DFT results

Tl3FeCl5 (Fmmm, orthorhombic), Cd at the Tl position (9-fold site), sublattice concentration 1/12 by r²SCAN → net magnetic moment of the simulation cell (spin only) 15 Bohr magnetons, largest atomic spin magnetic moment 3.392 Bohr magnetons
KNaLiRhH6 (F-43m, cubic) by PBEsol+DMFT → highest long-lived on-site d-electron moment in the paramagnetic (PM) phase 0.041 Bohr magnetons, largest equal-time local magnetic moment of any d shell 1.048 Bohr magnetons
Au4Cu (C2/m, monoclinic), neutral Au-on-Cu antisite, 30-atom host supercell, Au-rich regime by HSE06 (remark: doubtful: it includes the strain energy of another functional's geometry) → energy of formation 0.17 eV
hexagonal MnCoGe, Ga at the Co position, sublattice concentration 1/12 by PBEsol → substitutional energy 1.41 eV
Nb2C (P-3m1), Sr substituting for Nb, 1 in 18 by r²SCAN → near-Fermi-level density of states (DOS, window half-width ≈ 0.4 eV) 0.500 states/eV per atom
YIrSi3 (I4mm, tetragonal), (1 0 0) slab, d_slab = 6.2 Å by r2SCAN+SOC (remark: doubtful: it includes the strain energy of another functional's geometry) → surface energy 1.35 J/m²
PrMnSi (P4/nmm, tetragonal) by HISS → magnetic moment per atom 2.26 μ_B/atom
ordered Au4AgIn0.5Ga0.5 (C2/m, monoclinic) by LDA (remark: doubtful: it includes the strain energy of another functional's geometry) → energy of mixing ΔE_mix (reference states: Au4AgGa and Au4AgIn, both in space group Cmmm) 2.538 meV atom⁻¹
ordered Hg0.2Zn0.8S0.4Te0.6 (Cm, monoclinic) by PET-OMat-S (machine-learned potential) → cell volume per atom 26.7 Å^3/atom
Sc4FeIn3 (P4/mmm) by PBEsol → calculated bandgap 0.00 eV
TiCoGe (P63mc, hexagonal), (10-10) slab, d_slab = 10.3 Å by r²SCAN → surface energy 2.50 J/m²
ordered CdS0.2Se0.8 (I-4, tetragonal) by PBEsol → cell volume per atom 27.4 Å^3/atom
Hf6Fe5Ni (Immm, orthorhombic), (0 0 1) slab, d_slab = 19.8 Å by HISS → near-Fermi-level density of states (DOS, window half-width ≈ 0.2 eV) 0.439 states/eV per atom
Tl4ZrTe4 (C2/m, monoclinic), (1 1 0) slab, d_slab = 12.1 Å by PBEsol → EA 3.93 eV
Ca2Rh3NiGa4 (P-4m2), neutral Ga-on-Rh antisite (4-fold site), 30-atom cell by PBEsol → near-Fermi-level density of states (DOS, window half-width ≈ 0.4 eV) 0.479 states/eV per atom
AgAuSn (F-43m, cubic), neutral Ag vacancy, vs. pure elements, 24 atoms/cell by r²SCAN → energy of formation 0.48 eV